First-principles data

When monoclinic RuMn₃Nb₂ in #5 is calculated with r2SCAN meta-GGA, the Fermi-level DOS projected onto Nb 4d orbitals (per eV per Nb atom) is 1.36, the Fermi-level DOS projected onto Mn 3d orbitals (per eV per Mn atom) is 0.71 and the Fermi-level DOS projected onto Ru 4d orbitals (per eV per Ru atom) is 0.59.

We ran r2SCAN meta-GGA on hexagonal Co₁₁Tm₃B₄ in #191 and found that its Fermi-level DOS projected onto Tm 5d orbitals (per eV per Tm atom) is 0.20, its Fermi-level DOS projected onto Co 3d orbitals (per eV per Co atom) is 0.54 and its Fermi-level DOS projected onto B 2p orbitals (per eV per B atom) is 0.18.

We ran r2SCAN meta-GGA on NpAs in Fm-3m and found that its Fermi-level DOS projected onto Np 6d orbitals (per eV per Np atom) is 0.14, its Fermi-level DOS projected onto Np 5f orbitals (per eV per Np atom) is 0.094, its Fermi-level DOS projected onto As 4s orbitals (per eV per As atom) is 0.001 and its Fermi-level DOS projected onto As 4p orbitals (per eV per As atom) is 0.030.

We ran r2SCAN+rVV10 on orthorhombic Ga₂Sr₂Ba in #36 and found that its Fermi-level DOS projected onto Ba 5d orbitals (per eV per Ba atom) is 0.60, its Fermi-level DOS projected onto Sr 4d orbitals (per eV per Sr atom) is 0.44, its Fermi-level DOS projected onto Ga 4s orbitals (per eV per Ga atom) is 0.012 and its Fermi-level DOS projected onto Ga 4p orbitals (per eV per Ga atom) is 0.49.

We ran r2SCAN+rVV10 on RbCe2S4 in Pnma and found that its Fermi-level DOS projected onto Ce 5d orbitals (per eV per Ce atom) is 0.009, its Fermi-level DOS projected onto Ce 4f orbitals (per eV per Ce atom) is 5.29 and its Fermi-level DOS projected onto S 3p orbitals (per eV per S atom) is 0.011.

When monoclinic PdLaSr in #12 is calculated with r2SCAN meta-GGA, the Fermi-level DOS projected onto Sr 4d orbitals (per eV per Sr atom) is 0.55, the Fermi-level DOS projected onto La 5d orbitals (per eV per La atom) is 1.01, the Fermi-level DOS projected onto La 4f orbitals (per eV per La atom) is 0.088 and the Fermi-level DOS projected onto Pd 4d orbitals (per eV per Pd atom) is 0.11.

When monoclinic Pt₃Pd₄Co in #12 is calculated with r2SCAN meta-GGA, the Fermi-level DOS projected onto Co 3d orbitals (per eV per Co atom) is 0.67, the Fermi-level DOS projected onto Pd 4d orbitals (per eV per Pd atom) is 0.96 and the Fermi-level DOS projected onto Pt 5d orbitals (per eV per Pt atom) is 0.94.

When tetragonal Pt₂Pd₉Co in #123 is calculated with r2SCAN meta-GGA, the Fermi-level DOS projected onto Co 3d orbitals (per eV per Co atom) is 0.62, the Fermi-level DOS projected onto Pd 4d orbitals (per eV per Pd atom) is 0.99 and the Fermi-level DOS projected onto Pt 5d orbitals (per eV per Pt atom) is 1.16.